First-principles data

Ge4 Ir2 La1 in Pnma / r²SCAN / mean Bader atomic volume of lanthanum 19.5 Å^3 / mean Bader atomic volume of iridium 21.3 Å^3 / mean Bader atomic volume of germanium 16.0 Å^3
Au8 Ba1 Bi3 in P3m1 / r²SCAN / interband part of Im ε(ω) at a photon energy of 3 eV 13 / interband part of Im ε(ω) at a photon energy of 5 eV 6.3
Ag1 Mg4 in I4/mmm / r²SCAN / interband part of Im ε(ω) at a photon energy of 0.5 eV 53 / interband part of Im ε(ω) at a photon energy of 0.75 eV 51 / interband part of Im ε(ω) at a photon energy of 1 eV 79 / interband part of Im ε(ω) at a photon energy of 1.25 eV 47 / interband part of Im ε(ω) at a photon energy of 1.5 eV 35 / interband part of Im ε(ω) at a photon energy of 2 eV 14
F1 S1 Sb1 in Pnma / r2SCAN+rVV10 shifted to the HSE06 gap / long-wavelength refractive index 2.66 / optical permittivity ε_opt 7.10 / optical constant n at 589 nm 2.93 / long-wavelength Δn 0.097 / refractive-index anisotropy at 589 nm 0.220 / lowest photon energy with direct absorption coefficient α_dir ≥ 1 μm⁻¹ 2.24 eV
Ce1 Li1 Pb2 S4 in P2/m / HSE06 / theoretical lowest direct bandgap 2.20 eV
Rh2 Sc1 Zn1 in Fm-3m / r²SCAN / volume 14.8 Å³ per atom
Cu1 S2 Se2 V2 in F-43m / r²SCAN / Cu 3d projected DOS at the Fermi level (states/eV per Cu atom) 0.036 / V 3d projected DOS at the Fermi level (states/eV per V atom) 0.59 / Se 4p projected DOS at the Fermi level (states/eV per Se atom) 0.059 / S 3p projected DOS at the Fermi level (states/eV per S atom) 0.061
Bi1 In2 Pt3 in Cmcm / r²SCAN / resistivity × MFP, worst axis 18.4 ×10⁻¹⁶ Ω m²
C2 Sc4 Si1 Sn1 in P-6m2 / r²SCAN / mean Bader atomic volume of scandium 10.6 Å^3 / mean Bader atomic volume of tin 32.8 Å^3 / mean Bader atomic volume of silicon 28.0 Å^3 / mean Bader atomic volume of carbon 17.7 Å^3
β-K2SO4-type rubidium tetrabromozincate / r2SCAN+rVV10 / theoretical density 3.87 g/cc
Ti2V4C3S3 in C2/c / r²SCAN / ħω_p 2.01 eV / r.m.s. Fermi speed 2.12 ×10⁵ m/s / product of electrical resistivity ρ and carrier mean free path λ 26.8 ×10⁻¹⁶ Ω m² / lowest free-carrier plasma energy 1.31 eV / largest principal value of ω_p 2.29 eV / figure of merit ρλ along the optimal transport axis 20.9 ×10⁻¹⁶ Ω m²
Ce1 Ru4 Sn6 in I-42m / r²SCAN / d_NN(Ru–Sn) 2.59 Å / d_NN(Ce–Ru) 3.26 Å
Ca2 Ga4 Pd3 in Fmmm / r²SCAN / real part of the dielectric function at 633 nm -12 / ε″(633 nm) 15
Ga1 Li4 O6 Os1 in C2 / r²SCAN / mean Bader atomic volume of lithium 2.9 Å^3 / mean Bader atomic volume of gallium 6.9 Å^3 / mean Bader atomic volume of osmium 10.6 Å^3 / mean Bader atomic volume of oxygen 13.0 Å^3
Rh1 Th1 in Cmcm / r²SCAN / unscreened Drude plasma frequency ħω_p 5.47 eV / lowest principal unscreened plasma frequency 4.49 eV / energy of the lowest plasmon mode 12.49 eV / total solar absorptance of an opaque surface 43 % / visible light transmittance of a 10 nm film 20 % / width of the hyperbolic frequency range 0.00 eV
Ti2RuAl in P4/mmm / r²SCAN / reflectivity at 450 nm 53 % / reflectivity at 550 nm 54 % / reflectivity at 633 nm 55 % / reflectivity at 650 nm 55 %